Calculated properties

r2SCAN+rVV10 gives Sr3Au2Sb2 in C2/m an absorption of a small sphere in water (400 to 700 nm) of 16 μm²/μm³ and an absorption of a small sphere in water (700 to 1350 nm) of 10 μm²/μm³. r2SCAN+rVV10 predicts that ScPSe₃ in R-3 has a wavelength (dip in reflectance) of 730 nm and a reflectance (dip in reflectance) of 10 %. r2SCAN+rVV10 gives CH₃EuO₇S in P4₁ a site moments (Eu) of 5.98 μB. r2SCAN meta-GGA gives YSbO₄ in P2₁/c a mean Bader charge (Y) of 2.29 e, a mean Bader charge (Sb) of 3.10 e and a mean Bader charge (O) of -1.35 e.